When an In atom (bonded to 5 O; 2.74 Å from the defect) at interstitial H (charge -1; as a hydroxyl; nearest metals Ga at 2.4 Å, Zn at 2.7 Å, In at 2.7 Å, In at 2.9 Å and Ga at 2.9 Å) in a-InGaZnO4 at a low density of 4.75 g/cm³ is calculated with LAK on r2SCAN geometries (remark: such values missed their lab check, which had only other elements; a learned potential made the glass; it may ionize in a larger cell; metals trap two of the electrons, and in HSE06 such forms are almost never as stable as charge +1), the C_Q(¹¹⁵In) is 289 MHz.